Formula	Symmetry	Case	Method	Remark	Result
CuIrO₃	R3̄c	-	r2SCAN	doubtful: it includes the strain energy of another functional's geometry	formation energy -0.68 eV/atom
B2 MgSc	Pm-3m	(110) surface, 5.0 Å film	SevenNet-0 (machine-learned potential)	-	surface energy 0.86 J/m2